formula, symmetry, case, method, computed direct band gap [eV]
lithium azide (LiN3), R-3m, "(11-20) slab, slab thickness = 6.5 Å", HSE, 5.554